First-principles data

With HSE, we obtain for F2ORu in P6/mmm a theoretical bandgap energy of 2.32 eV.

Calculations on Bi2NiRhY2 in P-4m2 with r²SCAN yield a density ρ of 8.95 g/cm^3, an E_hull (compound itself excluded from the hull) of 9 meV/atom, a cohesive energy of the solid of 4.61 eV atom⁻¹ and a density of states at the Fermi level of 0.71 per eV per atom.

With HSE, we obtain for ReTe2 in P-1 a theoretical min. direct gap of 1.27 eV.

With GGA-PBEsol, we obtain for Ti5H4S2 in I4/mmm a ΔEf of -0.84 eV atom⁻¹.